Simulation summary

We ran ωB97M-V//ωB97X-D3(BJ) on the dipolar dissociation (DD) channel e⁻ + NbO(NH$_{2}$) → O⁻ + [Nb(NH$_{2}$)]⁺ + e⁻ (gas phase) (remark: not checked against measurements; unsure, as CCSD(T) disagrees) and found that its minimum energy thermochemically required for the reaction at 0 K is 12.18 eV. When aqueous Ge–H oxidation of Ge, modeled by the cluster GeH$_{2}$(GeH$_{3}$)-H, with HO$_{2}$⁻ as the oxidizing agent (+3 explicit H2O, 1 M etchant, 1-step oxidation) is calculated with LC-ωPBE-D3(BJ)/SMD//B3LYP-D4 (remark: this method missed its lab check), the Gibbs free energy of association of the separated reactants into the reactant complex at 25 °C is 17.0 kJ mol⁻¹, the Gibbs free energy of the transition state (Ge–O and H–O formation, Ge–H and O–O cleavage) relative to the separated reactants at 25 °C is 163.2 kJ mol⁻¹ and the Gibbs free energy of the product complex relative to the separated reactants at 25 °C is -335.9 kJ mol⁻¹. We ran rev-vdW-DF2 on r2SCAN+rVV10 geometries on single Cu atom on freestanding pristine hexagonal bilayer SiO$_{2}$ (remark: the same calculation in r2SCAN+rVV10 missed its lab check) and found that its E$_{b}$ at the lowest-energy site, relative to the free atom (positive = bound) is 0.20 eV and its E$_{TS}$ − E$_{free}$ atom for penetration through the sheet is 0.15 eV. When the reaction Ni(cyclo[CCHCHCHCH])(CH2CHCH2)* → Ni(CH2CHCH2)* + cyclo[CCHCHCHCH]* on Ni(111) is calculated with rev-vdW-DF2 (remark: this method puts whole depositions too far uphill), the reaction energy at infinite separation of the adsorbed species is 0.91 eV. We ran DD-PBE0 on HSE06 geometries on a substitutional cobalt impurity at the hafnium site in monoclinic HfO$_{2}$ (space group P2$_{1}$/c) (charge 0, spin 5/2, about C1 symmetry, nucleus: O with 1 Co at 2.13 Å and 2 Hf at 2.22 to 2.25 Å, 2.13 Å from the atom with the most spin) (remark: a lower, rearranged state exists) and found that its ¹⁷O isotropic hyperfine coupling constant is -17.9 MHz, its anisotropic part b of the ¹⁷O hyperfine interaction (A∥ = a$_{iso}$ + 2b) is -23.7 MHz, its ¹⁷O quadrupolar coupling constant C$_{Q}$ is -13.9 MHz and its net spin within the atom's Voronoi cell is 0.904 electrons. We ran HISS on a substitutional magnesium impurity at the silicon site in β-Si$_{3}$N$_{4}$ (spin state with total moment 1 μB for defect charge -1 and 0 μB for defect charge -2) (remark: this method missed its lab check) and found that its double acceptor level (2-/1-) above E$_{v}$ is 1.89 eV and its double acceptor level (2-/1-) below E$_{c}$ is 4.73 eV. When the transition state of the gas-phase oxygen transfer VOCl3 + CO → VCl3 + CO2 (on the singlet potential energy surface) is calculated with ωB97X-D3(BJ) (remark: spin-contaminated), the absolute frequency of the imaginary mode is 873 1/cm, the V···C separation in the additional bonding contact between the reactants is 3.00 Å, the MBO of the extra V–C bond between the two reactants is 0.13, the sum of Hirshfeld charges on the atoms of the first reactant is -0.10 e and the magnitude of the net spin population on the first reactant's atoms is 0.41. When the reaction Hf(NMe2)4 → C8H23HfN4* + H* (by C-H scission, on the surface's metal atoms; Hf(NMe2)4 = tetrakis(dimethylamido)hafnium) at a full inhibitor layer of butylphosphonic acid (bound by BuPO3H2 → PC4H10O3* + ½ H2; 5.6 per nm²) on TiN (100), bare (1.78 nm² of surface per supercell) is calculated with r2SCAN+rVV10 (remark: not checked against measurements; a surface atom is drawn up, over an unknown barrier; from a constrained structure, not a true saddle; its electronic state is in doubt), the ΔE$_{TS}$ (vs. separated reactants) is 8.81 eV, the E$_{a}$ from the adsorbed state is 9.37 eV and the shift of the transition-state energy by the inhibitor, inhibited less uninhibited surface, each at its best site is 10.88 eV. When pseudomorphic Ru on Au(111) (3 monolayers) is calculated with r2SCAN+rVV10, the work function is 4.81 eV, the d$_{min}$ between first-ML atoms and substrate Au is 2.81 Å, the net Bader charge per atom of the first layer is 0.10 e, the magnitude of the Hirshfeld spin moment per top-layer atom is 0.00 μ_B and the first moment of the top layer's d-projected DOS relative to E$_{F}$ is -1.42 eV. We ran a collision-limit estimate on ωB97M-V//PBE0-D3(BJ) on the gas-phase reaction YCp3(OMe2) → YCp3 + Me2O (remark: not checked against measurements) and found that its log10 of the upper-bound first-order rate constant (s⁻¹) in the high-pressure limit at 200 °C is 11.8 and its log10 of the upper-bound first-order rate constant (s⁻¹) in the high-pressure limit at 300 °C is 12.8. We ran GGA-PBEsol on KTaO$_{3}$ perovskite (stress-free, space group Pm-3m, pseudocubic axes a ≤ b ≤ c) (remark: the same calculation in PBEsol on the r2SCAN+rVV10 structure missed its lab check) and found that its clamped-ion permittivity ε$_{∞}$,a is 5.47, its b-axis optical permittivity is 5.47 and its ε^∞_cc is 5.47. When a substitutional palladium impurity at the zirconium site in monoclinic ZrO$_{2}$ (space group P2$_{1}$/c) (lowest-energy configuration for each charge state) is calculated with HSE (remark: not checked against measurements), the lowest eigenvalue of the elastic dipole tensor in charge state 0 (positive for lattice expansion) is -11.6 eV, the second-largest principal component of the elastic dipole tensor for charge state 0 (positive if the defect expands the lattice) is -2.6 eV and the highest principal component of the elastic dipole tensor, P$_{max}$ (charge state 0, positive for expansion of the host) is 3.2 eV. When B19′ ZrCu (r2SCAN-relaxed structure, a < b < c) is calculated with LAK (remark: the lattice has imaginary phonons at 295 K in one or more functionals), the average Fermi velocity is 2.97 ×10⁵ m/s. We ran rev-vdW-DF2 on the dissociation of adsorbed BF into adsorbed B and F on Mo(111) (remark: not checked against measurements) and found that its reaction energy at infinite separation of the adsorbed species is -0.12 eV. When the reaction Ru(PhEt)(Et-chd) → Ru(PhEt)* + Et-chd (Ru(PhEt)(Et-chd) = (1-ethyl-1,4-cyclohexadiene)(ethylbenzene)ruthenium) at a full inhibitor layer of bis(dimethylamino)dimethylsilane (bound by SiMe2(NMe2)2 + H* → SiC4H12N* + C2H7N; 2.1 per nm²) on amorphous SiO$_{2}$ with 4.1×10¹⁴ OH/cm² (supercell area 1.45 nm², p$_{gas}$ = 10 Pa) is calculated with transition-state theory on r2SCAN+rVV10 (remark: not checked against measurements; a spectator ligand has slipped on or left its metal; from a constrained structure, not a true saddle; one patch of a glass that a learned potential made; other bonds change too; the slab has a lower form; the true top may be higher; with estimated vibrations), the log10 of the net rate per site in s⁻¹ at 150 °C, ignoring competing reactions is -28.0, the log10 of the net rate per site in s⁻¹ at 250 °C, ignoring competing reactions is -23.0 and the log10 of the net rate per site in s⁻¹ at 350 °C, ignoring competing reactions is -19.7. We ran LAK + Boltzmann transport with a constant mean free path on Zr$_{2}$Ga$_{3}$ (space group Fdd2) (crystal structure from r2SCAN, cell edges c, a, b in order of increasing length) (remark: not checked against measurements) and found that its transverse orbital magnetoresistance Δρ/ρ at Bλ = 100 T nm (averaged over three axes) is 1.2 %, its transverse orbital magnetoresistance Δρ/ρ at Bλ = 1000 T nm (averaged over three axes) is 36 %, its orbital LMR at B × MFP = 100 T nm (mean of three axes) is 0.45 % and its orbital LMR at B × MFP = 1000 T nm (mean of three axes) is 13 %. When the reaction [C7H7N]H* + HfCl4 → [C7H7N]HfCl3* + HCl at a full inhibitor layer of p-toluidine (bound by toluidine → C7H8N* + ½ H2; 2.0 per nm²) on bare (110) face of tungsten (1.48 nm² of surface per supercell) is calculated with r2SCAN+rVV10 (remark: not checked against measurements), the ΔE$_{TS}$ (vs. separated reactants) is 0.47 eV, the E$_{a}$ from the adsorbed state is 1.87 eV, the reaction energy to the adsorbed products, relative to the separated reactants is 0.38 eV and the reaction energy including product desorption, relative to the separated reactants is 0.70 eV. We ran rev-vdW-DF2//r2SCAN+rVV10 on the etch step *GaCl2 + HF(g) → *GaCl2-F + H (on 1 N) (HF splitting its H-F bond) on GaN(0001), with three Cl for every four top Ga atoms (periodic surface cell, 1.05 nm² in area) (remark: not checked against measurements; other bonds change too; the polar slab has an unscreened field) and found that its E(lowest product found) − E(separated reactants) for the same dissociation (product bonding may differ from the equation) is 0.58 eV. We ran HSE on missing O atom with N added, near the boundary of amorphous SiO$_{2}$ on amorphous InGaZnO$_{4}$ (z = 0.7 Å into amorphous InGaZnO$_{4}$, with z = 0 at interface 2) (remark: one site in one model; this method missed its lab check) and found that its 14N isotropic hyperfine interaction at the main spin-bearing atom, charge state 0 is 28.9 MHz. When an Ga3≡N• dangling bond near the Al$_{2}$O$_{3}$/GaN(0001) interface (1.1 Å into the GaN from interface 2, the N face, (000-1), of GaN against Al2O3, total charge 0, reaction: N-H + H′2 → N-H′ + HH′) is calculated with HISS + transition-state theory with a kT/h prefactor (remark: one path at one site in one model; not checked against measurements), the log10(k$_{f}$/s⁻¹) with zero-point energy correction at 125 °C is -11.7, the log10(k$_{f}$/s⁻¹) with zero-point energy correction at 400 °C is -1.4, the log10 of the backward rate constant in s⁻¹, including ZPE correction, at 125 °C is -11.7 and the log10 of the backward rate constant in s⁻¹, including ZPE correction, at 400 °C is -1.4. We ran ωB97M-V with measured sublimation enthalpies on the reaction Rh(acac)3(g) + 3 AlH3(N(CH3)3)(g) → Rh(s) + 3 AlH2(acac)(g) + 3 N(CH3)3(g) + 3/2 H2(g) (acac: acetylacetonate) (remark: this method missed its lab check) and found that its ΔH$_{r}$ at 298 K is -4.67 eV. We ran CCSD(T)//ωB97X-D3(BJ) on the gas-phase dissociative electron attachment e⁻ + P(vinyl)3 → P(vinyl)2⁻ + C2H3 (remark: not checked against measurements) and found that its minimum energy thermochemically required for the reaction at 0 K is 1.81 eV. We ran rev-vdW-DF2 on a 4-layer stack of GaSe in AbbA BccB AbbA BccB stacking (stacking sequence read from the bottom up, capital letters denote anions) (remark: not checked against measurements) and found that its interlayer distance between the facing atomic planes of layers 1 and 2 from the bottom is 3.212 Å, its interlayer distance between the facing atomic planes of layers 2 and 3 from the bottom is 3.210 Å and its interlayer distance between the facing atomic planes of layers 3 and 4 from the bottom is 3.213 Å. We ran RPBE//rev-vdW-DF2 on the reaction Rh(C2H4)(Cp)* → Rh(C2H4)* + (Cp)* on Si-terminated MnP-type RhSi(011) (axes b < a < c) (remark: this method puts whole depositions too far uphill) and found that its reaction energy at infinite separation of the adsorbed species is -0.02 eV. When the isolated neutral H–Pt diatomic system (for the lowest state found, signed by the polarity of the platinum end) is calculated with scalar-relativistic r2SCAN, the μ at 0.3 Å separation is 0.17 D, the μ at 0.35 Å separation is 0.23 D, the μ at 0.4 Å separation is 0.27 D, the μ at 0.45 Å separation is 0.30 D, the μ at 0.5 Å separation is 0.31 D and the μ at 0.6 Å separation is 0.35 D. We ran GGA-PBEsol on wurtzite-type GaN with zinc substituted on 12.5% and silicon on 12.5% of the cation sites (σ = 0, monodomain, single SQS configuration, Ga$_{36}$Zn$_{6}$Si$_{6}$N$_{48}$) (remark: the same calculation in r2SCAN+rVV10 missed its lab check) and found that its d33 piezoelectric coefficient is 2.7 pm/V, its d31 piezoelectric coefficient is -1.5 pm/V, its d15 piezoelectric coefficient is -3.3 pm/V and its effective d33,f of a film clamped by its substrate, along c is 1.92 pm/V. We ran rev-vdW-DF2 with HSE06 band edges on a substitutional antimony impurity at the zinc site in ZnO (Δμ$_{i}$ = 0 for all elements, relative to the elemental phases) (remark: not checked against measurements) and found that its defect formation enthalpy with the Fermi energy at midgap is 1.24 eV and its energetically most favorable charge state, Fermi level halfway between VBM and CBM is 1 e. We ran PBE0-D3(BJ) on the gas-phase reaction As(OMe)3 + H2O → As(OH)(OMe)2 + MeOH (remark: not checked against measurements) and found that its ΔH_298K for the reaction is -1.0 kJ mol⁻¹ and its ΔrS(298 K, 1 bar) is 13 J/(mol K). When a polar Pca2_1 Hf$_{0.5}$Zr$_{0.5}$O$_{2}$(111) slab between the (0001) faces of two ruthenium electrodes shorted together (abrupt monodomain MFM stack, ordered alloy of 10 cation layers, hcp Ru strained to the ferroelectric's lattice, P with respect to cubic fluorite) is calculated with TASK on r2SCAN+rVV10 geometries (remark: not checked against measurements), the out-of-plane internal field E$_{int}$ in the film (positive if parallel to the polarization) is 1.0 MV/cm. We ran optB88-vdW//rev-vdW-DF2 on the reaction Ru(acac)3* + H* → Ru(acac)2* + Hacac* on Ru(10-11) (Hacac: acetylacetone (enol), acac: acetylacetonate) (remark: the same calculation in rev-vdW-DF2 missed its lab check; close to its periodic image, so may depend on the cell's size; the saddle is only one stage's, and another may be higher; the barrier may be far too high, as the path may not begin at the reactant's lowest pose; DFT didn't follow the whole path) and found that its activation barrier with respect to the separately adsorbed reactants is 1.58 eV. When one Li atom on suspended single-layer 1H-WSe$_{2}$ with two vertically aligned Se vacancies, one per face (adsorption configuration, supercell of 79 atoms excluding the adatom) is calculated with HSE06+rVV10 on r2SCAN+rVV10 geometries, the E$_{HOMO}$ vs. vacuum level on the side with the atom is -4.65 eV and the bottom empty electronic level, measured from the vacuum level on the side where the atom sits is -3.78 eV. We ran ωB97X-D3(BJ) on the transition state of the gas-phase reaction Hf(CH3)2Cp2 + SiF(OH)(OSiH3)2 → Hf(OSiF(OSiH3)2)(CH3)2Cp + CpH (singlet path; second reactant: a molecular model of a silanol beside a fluoride; surface modeled: silica) and found that its absolute frequency of the imaginary mode is 1224 1/cm and its sum of Hirshfeld charges on the atoms of the first reactant is 0.09 e.